DFT results

Within transition-state theory on optB88-vdW//r²SCAN+rVV10, the reaction TiCl4 → TiCl3* + Cl* at a full inhibitor layer of bis(dimethylamino)dimethylsilane (bound by SiMe2(NMe2)2 → SiC6H17N2* + ½ H2; 1.9 per nm²) on clean (0001) surface of ruthenium (A = 1.57 nm², P = 10 Pa) (remark: not checked against measurements; from a constrained structure, not a true saddle; the adsorbed precursor is ionized, so this holds only at about one per cell; the inhibitors move aside, over an unknown barrier; the product can fall back, so it assumes a further step that takes 1 s; the rate leaves out the wait in a deeper state, so may be far too fast; the top may be a constrained point on the way into the layer; with estimated vibrations) is found to have a base-10 logarithm of the per-site net rate in s⁻¹ at 150 °C, assuming no competing reactions of 4.3, a base-10 logarithm of the per-site net rate in s⁻¹ at 250 °C, assuming no competing reactions of 2.3 and a base-10 logarithm of the per-site net rate in s⁻¹ at 350 °C, assuming no competing reactions of -0.1. The reaction O-H* + MoO2Cl2 → O-MoO2Cl* + HCl at a full inhibitor layer of 2,2,6,6-tetramethyl-3,5-heptanedione (enol) (bound by Hthd + OH* → C11H19O2* + H2O; 1.8 per nm²), less one molecule per cell, on amorphous Al2O3 with 7.2 OH/nm² (A = 1.11 nm², P = 10 Pa) was studied in transition-state theory on optB88-vdW//r²SCAN+rVV10 (remark: not checked against measurements; one patch of a glass that a learned potential made; the slab has a lower form; with estimated vibrations), where its base-10 logarithm of the per-site net rate in s⁻¹ at 250 °C, assuming no competing reactions equals 4.2, its base-10 logarithm of the per-site net rate in s⁻¹ at 400 °C, assuming no competing reactions equals 4.2 and its base-10 logarithm of the per-site net rate in s⁻¹ at 550 °C, assuming no competing reactions equals 4.1.